First-principles data

| Compound | Case | Theory | Remark | Result |
|---|---|---|---|---|
| orthorhombic (Pca2_1) Hf0.5Zr0.5O2(001) ferroelectric capacitor with Mo(110) electrodes at zero bias | 8 cation planes thick, ordered alloy, bcc Mo strained to fit the film, abrupt single-domain model, polarization counted from cubic fluorite, polarized from bottom to top, with one O vacancy between cation planes 7 and 8 from the bottom, on a site that is fourfold in the bulk, one per 79 Å², neutral cell | PBEsol with a finer k-mesh on r2SCAN+rVV10 geometries | not checked against measurements | defect formation energy of the vacancy (chemical potential from O2 at 0 K, no correction applied) 5.54 eV |
| orthorhombic (Pca2_1) Hf0.5Zr0.5O2(111) ferroelectric capacitor with Ru(0001) electrodes at zero bias | 6 cation planes thick, ordered alloy, hcp Ru strained to fit the film, abrupt single-domain model, polarization counted from cubic fluorite, polarized from bottom to top, with one O vacancy just under cation plane 2 from the bottom (by its place in the cubic fluorite), on a site that is threefold in the bulk, one per 45 Å², neutral cell | PBEsol on r2SCAN+rVV10 geometries | not checked against measurements; the defect is spread over several sites | defect formation energy of the vacancy (chemical potential from O2 at 0 K, no correction applied) 4.78 eV |
| short-circuited Pt/o-Hf0.5Zr0.5O2/Pt heterostructure (polar Pca2_1 phase, all layers (111)-oriented) | 6 cation planes thick, ordered alloy, fcc Pt strained to fit the film, abrupt single-domain model, polarization counted from cubic fluorite, polarized from bottom to top, with one O vacancy in the outermost layer at the bottom interface, one per 45 Å², neutral cell | r2SCAN+rVV10 | not checked against measurements; an electrode reconstructed | defect formation energy of the vacancy (chemical potential from O2 at 0 K, no correction applied) 2.53 eV; number of electrons accepted from the defect by the atoms of the bottom electrode itself, from Bader charge analysis 0.96; electron donation from the defect to the top electrode (TE) atoms by Bader partitioning 0.01 |
| a shorted capacitor of polar (Pca21) Hf0.5Zr0.5O2 (001) between Ir(110) electrodes | 8 cation planes thick, ordered alloy, fcc Ir strained to fit the film, abrupt single-domain model, polarization counted from cubic fluorite, polarized from bottom to top, with one O vacancy in the outermost layer at the bottom interface, one per 79 Å², neutral cell | PBEsol with a finer k-mesh on r2SCAN+rVV10 geometries | not checked against measurements | defect formation energy of the vacancy (chemical potential from O2 at 0 K, no correction applied) 3.16 eV |
| TiN/o-Hf0.5Zr0.5O2/TiN stack in short circuit ((001)-oriented Pca2_1 film, Ti-terminated (111) electrodes) | 8 cation planes thick, ordered alloy, rock-salt TiN strained to fit the film, abrupt single-domain model, polarization counted from cubic fluorite, polarized from bottom to top, with one O vacancy between cation planes 3 and 4 from the bottom, on a site that is threefold in the bulk, one per 79 Å², neutral cell | PBEsol with a finer k-mesh on r2SCAN+rVV10 geometries | not checked against measurements; the film became distorted at an interface | defect formation energy of the vacancy (chemical potential from O2 at 0 K, no correction applied) 6.32 eV |
| RuO2/o-Hf0.5Zr0.5O2/RuO2 stack in short circuit ((001)-oriented Pca2_1 film, O-terminated (100) electrodes) | 8 cation planes thick, ordered alloy, rutile RuO2 strained to fit the film, abrupt single-domain model, polarization counted from cubic fluorite, polarized from bottom to top, with one O vacancy in the outermost layer at the top interface, one per 79 Å², neutral cell | r2SCAN+rVV10 | not checked against measurements; an energy is sensitive to spin; the film became distorted at an interface | defect formation energy of the vacancy (chemical potential from O2 at 0 K, no correction applied) 2.92 eV |
| a shorted capacitor of polar (Pca21) ZrO2 (111) between Ru(0001) electrodes | 6 cation planes thick, hcp Ru strained to fit the film, abrupt single-domain model, polarization counted from cubic fluorite, polarized from bottom to top, with one O vacancy in the outermost layer at the top interface, one per 46 Å², neutral cell | RPBE on r2SCAN+rVV10 geometries | not checked against measurements | defect formation energy of the vacancy (chemical potential from O2 at 0 K, no correction applied) 3.32 eV |